Simulation summary

We ran SevenNet-0 (machine-learned potential) on tetragonal LaNb2Ru3 [P4/mmm, no. 123] and found that its polycrystalline shear modulus in the Voigt-Reuss-Hill approximation is 13.83 GPa, its VRH-averaged elastic modulus E is 40.37 GPa, its elastic constant C11 is 204.6 GPa, its elastic constant C12 is 158.4 GPa, its elastic constant C13 is 140.2 GPa and its elastic constant C33 is 218.4 GPa.

When Y3Fe2Hg [P4/mmm] is calculated with PET-OMat-S (machine-learned potential) (remark: not the ground state), the polycrystalline shear modulus in the Voigt-Reuss-Hill approximation is 24.79 GPa, the VRH-averaged elastic modulus E is 63.95 GPa, the elastic constant C11 is 91.98 GPa, the elastic constant C12 is 24.38 GPa, the elastic constant C13 is 29.04 GPa and the elastic constant C33 is 110.4 GPa.

When YTiNbIr2 [I-4m2] is calculated with PET-OMat-S (machine-learned potential), the polycrystalline shear modulus in the Voigt-Reuss-Hill approximation is 42.30 GPa, the VRH-averaged elastic modulus E is 116.2 GPa, the elastic constant C11 is 200.6 GPa, the elastic constant C12 is 121.5 GPa, the elastic constant C13 is 127.6 GPa and the elastic constant C33 is 220.6 GPa.

When cubic BaF2 [Fm-3m] (started as fluorite) is calculated with PBEsol, the polycrystalline shear modulus in the Voigt-Reuss-Hill approximation is 25.92 GPa, the VRH-averaged elastic modulus E is 68.32 GPa, the elastic constant C11 is 96.65 GPa, the elastic constant C12 is 45.52 GPa and the elastic constant C44 is 26.16 GPa. Experimentally, it has a shear modulus of 25.16 GPa (fluorite, single crystal, 295 K, Hill average of single-crystal constants, ultrasonic pulse), a Young's modulus of 65.8 GPa, a C11 of 89.1 GPa (300 K), a C12 of 41.57 GPa (single crystal, 298 K) and a C44 of 25.68 GPa (single crystal, 298 K).

We ran MACE-MPA-0 (machine-learned potential) on tetragonal CoCu8 [I4/mmm, no. 139] and found that its polycrystalline shear modulus in the Voigt-Reuss-Hill approximation is 50.75 GPa, its VRH-averaged elastic modulus E is 135.2 GPa, its elastic constant C11 is 221.3 GPa, its elastic constant C12 is 60.77 GPa, its elastic constant C13 is 119.6 GPa and its elastic constant C33 is 164.2 GPa.

We ran SevenNet-0 (machine-learned potential) on rhombohedral ScGaCO [R-3m, no. 166] and found that its polycrystalline shear modulus in the Voigt-Reuss-Hill approximation is 75.47 GPa, its VRH-averaged elastic modulus E is 193.9 GPa, its elastic constant C11 is 295.2 GPa, its elastic constant C12 is 109.6 GPa, its elastic constant C13 is 88.95 GPa and its elastic constant C33 is 207.6 GPa.

When monoclinic KRbBi2S4 [C2, no. 5] is calculated with PET-OMAD-S (machine-learned potential), the polycrystalline shear modulus in the Voigt-Reuss-Hill approximation is 8.86 GPa, the VRH-averaged elastic modulus E is 22.79 GPa, the Poisson's ratio νH in the Hill approximation is 0.286, the speed of sound (longitudinal, polycrystalline) is 2.539 km s⁻¹, the transverse acoustic velocity vT in polycrystalline form is 1.390 km s⁻¹ and the θD^el is 147.9 K.

We ran PET-OMat-S (machine-learned potential) on rhombohedral NaSrP [R-3m, no. 166] and found that its polycrystalline shear modulus in the Voigt-Reuss-Hill approximation is 18.68 GPa, its VRH-averaged elastic modulus E is 46.69 GPa, its elastic constant C11 is 59.06 GPa, its elastic constant C12 is 16.85 GPa, its elastic constant C13 is 18.39 GPa and its elastic constant C33 is 54.17 GPa.